Formula  Space group  System  Functional  Result
Sr₂Pt₂InSn₃  Cm, #8  -  MGGAC  density of states N(E) averaged over approximately EF ± 0.2 eV 0.355 states/eV per atom
CdHgZn₂Se₄  Pm, #6  -  OFR2  theoretical largest energy gap near the Fermi level 0.404 eV; theoretical HOMO-LUMO gap 0.404 eV
Pd₆NiCu  P4/mmm, #123  Al(Ni) defect, 1 in 4  DFT-r2SCAN  lattice constant a 3.843 angstrom; cell length c 7.661 angstrom; ⟨dNN⟩ (dopant site, 12-fold coordination) 2.708 angstrom; atomic volume change ΔΩ/Ω0 0.378 %
YSc₄AlN₆  Cm, #8  V(N)× defect (next to 2 Al and 4 Sc), 24-atom cell  DFT-HSE06  theoretical largest energy gap near the Fermi level 0.394 eV; theoretical HOMO-LUMO gap 0.000 eV
Mn2FeGa  Fm-3m  (110) surface, 6.1 Å film  SOGGA  magnetic moment 2.02 μB per atom
Ge₆SSeTe₄  P3m1, #156  Sn(Ge) defect (site 3 of 6), 4.17% Sn  r²SCANh  theoretical largest energy gap near the Fermi level 0.703 eV; theoretical HOMO-LUMO gap 0.703 eV
TiPo  P63/mmc  (11-20) surface, 7.4 Å film  TM  E_vac − EF 3.91 eV
La2Ni3RhGe4  C222  As substituting for Ge (site 1 of 3), 1 in 12  GAM  density of states N(E) averaged over approximately EF ± 0.4 eV 0.683 states/eV per atom
MgLaZn2In  I-4m2  -  DFT-r2SCAN  density of states N(E) averaged over approximately EF ± 0.4 eV 0.497 states/eV per atom
HgP₂  P3̄m1, #164  Te(P) defect, 1 in 18  r²SCAN+D3(BJ)  theoretical HOMO-LUMO gap 0.000 eV
LuAlNb₂O₈  P1, #1  Ti(Nb) defect (6-fold site), 1 in 6  DFT-HSE06  substitutional energy 1.72 eV
Ba₂SnTe₃  P3̄m1, #164  Liᵢ× defect, 24-atom cell, from the pure elements  DFT-PBEsol  E_form -0.17 eV